At the rev-vdW-DF2 level, the band of the O-H stretch of weakly hydrogen-bonded OH bonded to Si (the higher in wavenumber of 2 such; 2 modes per cell) at the reacting site before the step O-SiMe3* + AlMe3 → O-AlMe2* + SiMe4 (earlier: SiMe3(NMe2) binds at O-H and loses NMe2 as HNMe2) on (101)-oriented alpha-cristobalite SiO2 with 4.9 Q3 Si-OH surface sites per nm² (A_cell = 1.6 nm²) shows an average interatomic distance in the bonds that stretch of 0.977 Å.